crystal & space group & case & method & remark & result \\
\hline
AlN & P63mc & ordered alloy with Zn on 1 of 8 Al sites, wurtzite structure, neutral Al7ZnN8 cell of symmetry P3m1, in shear on (10-10) along [-12-10], other stresses relaxed & HSE06 on r2SCAN geometries & not checked against measurements; earlier instabilities weren't tested & ideal shear strength (estimated at r2SCAN's peak strain) 16.4 GPa \\
elemental silicon & Fd3̄m & ordered substitutional alloy with Ge occupying 1/8 of the Si sites, neutral Si₇Ge supercell, space group P4̄3m, (111)[112̄] shear, all other stress components relaxed & r2SCAN & not checked against measurements; earlier instabilities weren't tested & ideal shear strength (first peak of the true stress) 8.96 GPa; engineering shear strain at the peak stress 38.5 %; change in the ideal shear strength from the pure host's -5.3 % \\